Computed values

Within LAK on r2SCAN geometries, an O vacancy (charge +1; the missing O was bonded to 1 Ga and 2 Zn; nearest metals Ga at 1.5 Å, Zn at 2.0 Å, Zn at 2.0 Å, Ga at 2.9 Å and Ga at 3.0 Å) in a-InGaZnO4 obtained at a quenching rate of 3 K ps⁻¹ (remark: not checked against measurements; a learned potential made the glass; this form is never the stable one in HSE06) is found to have an overall ESR hyperfine broadening from In, Ga and H nuclei (standard deviation σ) of 83.0 mT, a square root of the second central moment of the full EPR spectrum due to In, Ga and H hyperfine interactions without the nucleus contributing most of 18.0 mT and a spin PR (fraction of the ~170-atom supercell) of 0.044. Within r²SCAN, an O vacancy (charge +1; the missing O was bonded to 3 Ga and 1 Zn; nearest metals Ga at 1.6 Å, Zn at 2.2 Å, Ga at 2.5 Å, Ga at 2.5 Å and Ga at 3.2 Å) in amorphous gallium zinc oxide with an atomic Ga:Zn ratio of 5:1 (remark: not checked against measurements; a learned potential made the glass; this form is never the stable one in HSE06) is found to have an overall ESR hyperfine broadening from In, Ga and H nuclei (standard deviation σ) of 135.3 mT, a square root of the second central moment of the full EPR spectrum due to In, Ga and H hyperfine interactions without the nucleus contributing most of 6.3 mT and a spin PR (fraction of the ~170-atom supercell) of 0.024. An O vacancy (charge +1; the missing O was bonded to 1 In and 3 Zn; nearest metals Zn at 1.7 Å, Zn at 2.3 Å, Zn at 2.4 Å, In at 2.6 Å and Zn at 3.3 Å) in amorphous indium zinc oxide with an atomic In:Zn ratio of 1:5 was studied in HSE06 on r2SCAN geometries (remark: not checked against measurements; a learned potential made the glass; this form is never the stable one in HSE06), where its overall ESR hyperfine broadening from In, Ga and H nuclei (standard deviation σ) equals 10.9 mT, its square root of the second central moment of the full EPR spectrum due to In, Ga and H hyperfine interactions without the nucleus contributing most equals 5.8 mT and its spin PR (fraction of the ~150-atom supercell) equals 0.049. Within LAK on r2SCAN geometries, an O vacancy holding one H (charge 0; as H on metal; the missing O was bonded to 3 In and 1 Ga; nearest metals Ga at 2.2 Å, In at 2.4 Å, In at 2.5 Å, In at 2.6 Å and Zn at 3.1 Å) in amorphous mixed oxide of indium, gallium and zinc in the atomic proportions 1:2:1 (remark: not checked against measurements; a learned potential made the glass; it may ionize in a larger cell; this form is never the stable one in HSE06) is found to have an overall ESR hyperfine broadening from In, Ga and H nuclei (standard deviation σ) of 768.0 mT, a square root of the second central moment of the full EPR spectrum due to In, Ga and H hyperfine interactions without the nucleus contributing most of 25.0 mT and a spin PR (fraction of the ~170-atom supercell) of 0.031. Within LAK on r2SCAN geometries, an O vacancy (charge +1; the missing O was bonded to 2 Ga and 1 Zn; nearest metals Ga at 1.8 Å, Zn at 2.2 Å, Ga at 2.3 Å, Zn at 3.1 Å and Ga at 3.1 Å) in amorphous mixed oxide of indium, gallium and zinc in the atomic proportions 1:3:6 (remark: not checked against measurements; a learned potential made the glass; it may ionize in a larger cell; this form is never the stable one in HSE06) is found to have an overall ESR hyperfine broadening from In, Ga and H nuclei (standard deviation σ) of 110.7 mT, a square root of the second central moment of the full EPR spectrum due to In, Ga and H hyperfine interactions without the nucleus contributing most of 5.5 mT and a spin PR (fraction of the ~150-atom supercell) of 0.034. Interstitial H (charge 0; as H on metal; nearest metals Zn at 1.7 Å, Zn at 2.0 Å, Zn at 3.0 Å, Zn at 3.2 Å and In at 3.3 Å) in amorphous mixed oxide of indium, gallium and zinc in the atomic proportions 1:1:4 was studied in LAK on r2SCAN geometries (remark: not checked against measurements; a learned potential made the glass; the structure isn't a minimum in HSE06; this form is never the stable one in HSE06), where its overall ESR hyperfine broadening from In, Ga and H nuclei (standard deviation σ) equals 15.2 mT, its square root of the second central moment of the full EPR spectrum due to In, Ga and H hyperfine interactions without the nucleus contributing most equals 3.3 mT and its spin PR (fraction of the ~160-atom supercell) equals 0.043. Within HSE06 on r2SCAN geometries, an O vacancy (charge +1; the missing O was bonded to 4 In; nearest metals In at 1.7 Å, In at 2.2 Å, In at 2.3 Å, In at 2.4 Å and Zn at 3.7 Å) in amorphous mixed oxide of indium, gallium and zinc in the atomic proportions 5:1:6 (remark: not checked against measurements; a learned potential made the glass; it may ionize in a larger cell; this form is never the stable one in HSE06) is found to have an overall ESR hyperfine broadening from In, Ga and H nuclei (standard deviation σ) of 269.4 mT, a square root of the second central moment of the full EPR spectrum due to In, Ga and H hyperfine interactions without the nucleus contributing most of 85.6 mT and a spin PR (fraction of the ~160-atom supercell) of 0.087. An O vacancy (charge +1; the missing O was bonded to 2 In and 2 Ga; nearest metals Ga at 1.8 Å, Ga at 2.1 Å, In at 2.2 Å, In at 2.5 Å and Zn at 3.3 Å) in amorphous mixed oxide of indium, gallium and zinc in the atomic proportions 2:3:1 was studied in LAK on r2SCAN geometries (remark: not checked against measurements; a learned potential made the glass; this form is never the stable one in HSE06), where its overall ESR hyperfine broadening from In, Ga and H nuclei (standard deviation σ) equals 98.7 mT, its square root of the second central moment of the full EPR spectrum due to In, Ga and H hyperfine interactions without the nucleus contributing most equals 23.2 mT and its spin PR (fraction of the ~170-atom supercell) equals 0.040. Within HSE06 on r2SCAN geometries, an O vacancy holding one H (charge 0; as H on metal; the missing O was bonded to 2 Ga and 1 Zn; nearest metals Ga at 1.9 Å, Ga at 1.9 Å, Zn at 2.0 Å, Ga at 3.6 Å and Ga at 3.6 Å) in amorphous gallium zinc oxide with an atomic Ga:Zn ratio of 1:1 (remark: not checked against measurements; a learned potential made the glass; it may ionize in a larger cell; this form is never the stable one in HSE06) is found to have an overall ESR hyperfine broadening from In, Ga and H nuclei (standard deviation σ) of 146.9 mT, a square root of the second central moment of the full EPR spectrum due to In, Ga and H hyperfine interactions without the nucleus contributing most of 22.2 mT and a spin PR (fraction of the ~160-atom supercell) of 0.025. Within HSE06 on r2SCAN geometries, interstitial H (charge 0; as H on metal; nearest metals Zn at 1.8 Å, Zn at 1.8 Å, In at 3.0 Å, In at 3.1 Å and Zn at 3.2 Å) in amorphous In-Zn oxide (In:Zn = 1:2) (remark: not checked against measurements; a learned potential made the glass; the structure isn't a minimum in HSE06; this form is never the stable one in HSE06) is found to have an overall ESR hyperfine broadening from In, Ga and H nuclei (standard deviation σ) of 15.5 mT, a square root of the second central moment of the full EPR spectrum due to In, Ga and H hyperfine interactions without the nucleus contributing most of 4.5 mT and a spin PR (fraction of the ~160-atom supercell) of 0.051. Interstitial H (charge 0; as H on metal; nearest metals Zn at 1.7 Å, Zn at 1.7 Å, Ga at 2.7 Å, Zn at 3.1 Å and In at 3.2 Å) in amorphous In-Ga-Zn oxide (In:Ga:Zn = 1:1:2) was studied in LAK on r2SCAN geometries (remark: not checked against measurements; a learned potential made the glass; the structure isn't a minimum in HSE06; this form is never the stable one in HSE06), where its overall ESR hyperfine broadening from In, Ga and H nuclei (standard deviation σ) equals 12.2 mT, its square root of the second central moment of the full EPR spectrum due to In, Ga and H hyperfine interactions without the nucleus contributing most equals 7.2 mT and its spin PR (fraction of the ~160-atom supercell) equals 0.055.